First-principles data

KSc2Cl6 (space group P-31m, No. 162) by DFT-r2SCAN -> volumetric mass density 2.202 g/cm3, mean nearest-neighbor separation 2.608 angstrom, lattice parameter a 6.462 angstrom, unit-cell parameter c 7.125 angstrom, average distance from the Cl site to its 2 nearest neighbors 2.544 angstrom
ZnPb3O4 (space group Amm2, No. 38) by DFT-HSE06 -> volumetric mass density 7.950 g/cm3, mean nearest-neighbor separation 2.211 angstrom, lattice parameter a 3.706 angstrom, cell length b 9.431 angstrom, unit-cell parameter c 8.976 angstrom